DFT results

r2SCAN run on cubic MgPdPtSn (F-43m) finished: states at Fermi level with spin-orbit coupling = 0.34 per eV per atom